crystal, case, theory, remark, result
"Si(100)-(2×1):H, one H per surface dimer atom", "reaction Si-H* + HfCl4 → Si-Cl* + HfHCl3 (ligand's swap with surface hydrogen), A = 1.18 nm² per surface cell", transition-state theory on RPBE//r2SCAN+rVV10, not checked against measurements; the products lie above the transition state, "log10 of the rate of crossing the barrier in s⁻¹ (from the gas at 1 Torr, per free site, 100 °C) -21.4; log10 of the rate of crossing the barrier in s⁻¹ (from the gas at 1 Torr, per free site, 200 °C) -16.8; log10 of the rate of crossing the barrier in s⁻¹ (from the gas at 1 Torr, per free site, 300 °C) -13.7; log10 of the rate of crossing the barrier in s⁻¹ (from the gas at 1 Torr, per free site, 400 °C) -11.5"
α-cristobalite SiO2(101) at a single-silanol coverage of 4.9 groups/nm², "etch step (*O)2Si(OH)2 + HF(g) → (*O)SiF(OH)2 + *OH (HF breaking the Si-O back bond; once the site has reacted with 1 H2O), simulation cell of 1.63 nm²", transition-state theory on rev-vdW-DF2//r2SCAN+rVV10, r2SCAN+rVV10 missed its lab check on barriers, "log10 of the rate of crossing the barrier in s⁻¹ (from the gas at 1 Torr, per free site, 25 °C) -10.1; log10 of the rate of crossing the barrier in s⁻¹ (from the gas at 1 Torr, per free site, 250 °C) -5.1; log10 of the rate of crossing the barrier in s⁻¹ (from the gas at 1 Torr, per free site, 600 °C) -2.4; log10 of the rate constant of crossing the barrier in s⁻¹ (from the adsorbed state, 25 °C) -10.0; log10 of the rate constant of crossing the barrier in s⁻¹ (from the adsorbed state, 250 °C) -0.7; log10 of the rate constant of crossing the barrier in s⁻¹ (from the adsorbed state, 600 °C) 4.2"